Computed values

We ran DFT-HSE06 on Co4Ir4Si3Ge [Pm] and found that its N(E) within ~0.4 eV of EF is 0.241 states/eV per atom, its spin polarization near the Fermi level is -0.88 % and its largest local spin magnetic moment μ_spin is 1.976 μB. We ran TASK on Ta4Te7S [Pm] (+4.5% biaxial strain in the (001) plane, other dimensions held) and found that its N(E) within ~0.4 eV of EF is 0.480 states/eV per atom. When Sn2Rh [Cmce] (uniaxial strain ∥ [100]: +2%, transverse dimensions constant) is calculated with DFT-r2SCAN (remark: doubtful: the average over energy may be far from the value at the Fermi level itself, and can even change the other way), the N(E) within ~0.4 eV of EF is 0.355 states/eV per atom. We ran WC on GaMoZr4 [P4/mcc] and found that its N(E) within ~0.4 eV of EF is 1.087 states/eV per atom. When Ta2Hf2S5Se3 [P3m1] (1.5 GPa) is calculated with DFT (LDA), the N(E) within ~0.4 eV of EF is 0.356 states/eV per atom. We ran r2SCAN+D3(BJ) on NbTe2 (niobium ditelluride) [P-6m2] and found that its N(E) within ~0.4 eV of EF is 0.747 states/eV per atom. We ran r2SCAN+rVV10+SOC on Sn4Ga3AlSe4 [Pm] and found that its N(E) within ~0.4 eV of EF is 0.204 states/eV per atom. When C20H16Br4InS8Se8 [P-1] (at 1 GPa) is calculated with HSE06+D3(BJ), the N(E) within ~0.4 eV of EF is 0.053 states/eV per atom. When GaIn2Zn2Ge [P-1] (P-1 configuration, 33% heteroatomic pairs) is calculated with SOGGA, the N(E) within ~0.4 eV of EF is 0.356 states/eV per atom. When YSbS [P4/nmm] is calculated with TASK, the N(E) within ~0.4 eV of EF is 0.058 states/eV per atom. When TiV3SSe7 [Pm] is calculated with OFR2, the N(E) within ~0.4 eV of EF is 0.345 states/eV per atom, the spin polarization near the Fermi level is 33.27 % and the largest local spin magnetic moment μ_spin is 1.024 μB. We ran DFT-HSE06 on Al3Ga3N4As2 [P3m1] (in the Ga3Al3N4P2 lattice) and found that its N(E) within ~0.4 eV of EF is 0.072 states/eV per atom. We ran DFT-HSE06 on Co2Zr2HfSc2 [P1] (-2% [100] uniaxial strain) and found that its N(E) within ~0.4 eV of EF is 0.824 states/eV per atom. We ran WC on Ni4PdPt2 [C2/m] (ferromagnetic) and found that its N(E) within ~0.4 eV of EF is 1.466 states/eV per atom, its spin polarization near the Fermi level is -53.02 % and its largest local spin magnetic moment μ_spin is 0.748 μB. When W3TaS5Te3 [P3m1] (-0.75% (0001) biaxial strain) is calculated with rev-vdW-DF2, the N(E) within ~0.4 eV of EF is 0.245 states/eV per atom, the strain-induced change in total energy is 1.716 meV atom⁻¹ and the average in-plane stress (tensile positive) is -1.723 GPa. When Sc4AsTeSe3 [P-1] (P-1 order with 44% unlike pairs) is calculated with DFT-HSE06, the N(E) within ~0.4 eV of EF is 0.285 states/eV per atom. We ran DFT-r2SCAN on Ni3PdZr2HfSb4 [Pm] and found that its N(E) within ~0.4 eV of EF is 0.443 states/eV per atom. We ran WC on In8IrLa2 [P4/mmm] and found that its N(E) within ~0.4 eV of EF is 0.424 states/eV per atom. We ran DFT-HSE06 on PbGe14Si [P3m1] (1 GPa) and found that its N(E) within ~0.4 eV of EF is 0.074 states/eV per atom. When IrRh3Al12 [Imm2] (+3.6% shear strain between [100] and [001]) is calculated with DFT-PBEsol, the N(E) within ~0.4 eV of EF is 0.221 states/eV per atom, the strain-induced change in total energy is 1.984 meV atom⁻¹ and the shear stress σs is 1.306 GPa. When WReS2Te2 [P-3m1] is calculated with r2SCAN+D3(BJ), the N(E) within ~0.4 eV of EF is 0.372 states/eV per atom. When AuC4P3 [Ima2] is calculated with HSE06+D3(BJ), the N(E) within ~0.4 eV of EF is 0.089 states/eV per atom. We ran r2SCAN+D3(BJ) on C12H12Br4CuN2 [P-1] (+1.6% biaxial strain in the (100) plane, other dimensions held) (remark: doubtful: a missing or small moment may come from starting with too little spin, or none) and found that its N(E) within ~0.4 eV of EF is 0.091 states/eV per atom. We ran DFT (LDA) on MoZnN2 [P3m1] and found that its N(E) within ~0.4 eV of EF is 0.489 states/eV per atom.